Task: estimate the r2SCAN result for Au-site Mg in AuCuPd₆Sn₄ in P3̄m1 (1 in 4) (remark: doubtful).
Answer: energy of substitution -1.10 eV

Task: estimate the PBEsol result for Zn-site In in Ge₂LaNiZn in I4̄m2 (1 in 5).
Answer: energy of substitution 0.83 eV

Task: estimate the r²SCAN+D3(BJ) result for Te-site S (next to 3 In) in ordered In₀.₇₅Ga₀.₂₅Te₀.₂₅Se₀.₇₅ in Cm (1 in 6).
Answer: energy of substitution -0.95 eV

Q: What does HSE06 give for Sn substituting for In (next to 2 Ca, 8 In and 2 Rh) in CaRhIn4 in Pmma (1 in 16) (remark: doubtful: it includes the strain energy of another functional's geometry)?
A: The energy of substitution is 0.05 eV.

Task: estimate the OFR2 result for Sb-site Bi in Ca₂Pd₆Sb₃ in P31m (1 in 9).
Answer: energy of substitution 0.79 eV

Task: estimate the r2SCAN result for Zr-site Sc in ordered Hf₀.₅Zr₀.₅Ir₂Zn in P4/mmm (1 in 4).
Answer: energy of substitution -0.06 eV

Task: estimate the N12 result for Zr substituting for Ta in HfTa2Nb3N6 in P-6m2 (1 in 8) (remark: doubtful: it includes the strain energy of another functional's geometry).
Answer: energy of substitution -1.05 eV

Q: What does LDA give for C substituting for O (site 5 of 5) in Y2GeO5 in C2/c (1 in 20) (remark: doubtful: it includes the strain energy of another functional's geometry)?
A: The energy of substitution is 9.21 eV.

Task: estimate the HSE06 result for Ir-site Pt in IrMoO₆ in P4/mnc (1 in 4) (remark: doubtful: the cell isn't fully relaxed).
Answer: energy of substitution 1.63 eV

Q: What does MS2 give for Li-site Mg in LiNbO₂ in P6₃/mmc (1 in 8) (remark: doubtful: it includes the strain energy of another functional's geometry)?
A: The energy of substitution is 1.59 eV.

Q: What does r2SCAN give for Ge-site Si in GePdSe₃ in C2/m (1 in 6) (remark: doubtful: it includes the strain energy of another functional's geometry)?
A: The energy of substitution is -0.56 eV.

Task: estimate the MACE-MPA-0 (machine-learned potential) result for Pd-site Au in Pd₃Pt₅ in R3̄m (1 in 12).
Answer: energy of substitution 0.24 eV

Task: estimate the r²SCAN+rVV10 result for Fe substituting for Ge in Sr3Ga3Ge2TaO14 in P321 (1 in 4).
Answer: energy of substitution 2.40 eV

Q: What does MACE-MPA-0 (machine-learned potential) give for Cu-site Ni (5-fold site) in AgCu₃P₄Sr₂ in C222 (1 in 9)?
A: The energy of substitution is -0.79 eV.

Task: estimate the HSE06 result for Mn substituting for Co in TiTaRuCo in Pmmm (1 in 8) (remark: doubtful: it includes the strain energy of another functional's geometry).
Answer: energy of substitution 1.55 eV

Task: estimate the LDA result for Ca-site Cd (site 3 of 3) in 5H-AlCaSi (1 in 15) (remark: doubtful: it includes the strain energy of another functional's geometry).
Answer: energy of substitution 2.42 eV